Simulation summary

With HSE, we obtain for TaMn4As4F [I-4] a calculated band gap of 1.41 eV.

Calculations on K5Ag2Se2Cl3 [I4/mmm] with HSE yield a calculated band gap of 1.80 eV.

With GGA-PBE, we obtain for Rb2MnTe2 [Ibam] a calculated band gap of 1.87 eV.

Calculations on ZnHfF6 [P312] with r²SCAN yield a calculated band gap of 6.82 eV.

Calculations on GdLuO3 [R3c] with HSE yield a calculated band gap of 5.75 eV.

Calculations on NaRh4SbAs2 [P4/mmm] with r²SCAN yield a calculated band gap of 0.00 eV.

With HSE, we obtain for RbAlH2 [Cmcm] a calculated band gap of 1.64 eV.

Calculations on Li3TaSe4 [P-43m] (start: r²SCAN) with GW (G0W0@r2SCAN) yield a calculated band gap of 4.63 eV.